First-principles data

| Compound | Space group | Method | Remark | Energy of mixing from PbSe and PbTe in the Fm-3m structure [meV/atom] |
|---|---|---|---|---|
| cubic ordered PbTe0.75Se0.25 | Pm-3m | PET-OMat-S (machine-learned potential) | doubtful: the cell and its end members may not have kept one structure | 17.77 |